DFT results

Crystal; Case; Theory; Remark; Shift on doping of the fourth-lowest level into which the valence band edge splits [eV]; Spectral weight of the fourth-lowest level into which the valence band edge splits [%]
Si3Ge (P-4m2) with Tl on 1.04% of the Si sites (3.8×10²⁰ cm⁻³); ordered alloy, periodic array of neutral dopants, site beside 2 Si and 2 Ge, at the undoped r2SCAN lattice, site symmetry mm2, no spin-orbit coupling; LAK on r2SCAN geometries; "not checked against measurements; another form is close in energy, and other methods may prefer it; its carriers are neither clearly free nor bound; the valence band edge is ill-defined"; 0.250; 31